Simulation summary

Formula & Symmetry & Case & Theory & Remark & C$_{Q}$(⁶³Cu) [MHz] \\
\hline
alpha-quartz SiO2 & P3221 & N on O's site next to interstitial Cu, charge +2, spin 1, about C1 symmetry, nucleus: Cu with 1 N at 1.85 Å and 2 O at 1.91 to 2.21 Å, part of the defect, 1.85 Å from the atom with the most spin & r²SCAN on HSE06 geometries & not checked against measurements & -36.0 \\